Computed values

When copper metaborate CuB2O4 is calculated with DFT (r2SCAN), the net spin moment is 0.10 μB per atom.
When the Hg3BeS4 (1 1 0) surface (I-42m, tetragonal) (HgBeS2-terminated, with S beneath, from the bulk band edges) is calculated with DFT (r2SCAN), the electron affinity (EA) is 5.14 eV.